crystal	space group	method	remark	enthalpy of formation [eV per atom]	lab value
orthorhombic tantalum(V) oxide	Cmmm, orthorhombic	WC	doubtful: it includes the strain energy of another functional's geometry	-2.85	Ta2O5 (β): formation enthalpy = -489 kcal/mol (powder, 298.15 K, combustion bomb calorimetry)
trigonal Cd2Sb2Te5	P-3m1, trigonal	PET-OMat-S (machine-learned potential)	doubtful: it includes the strain energy of another functional's geometry	-0.19	-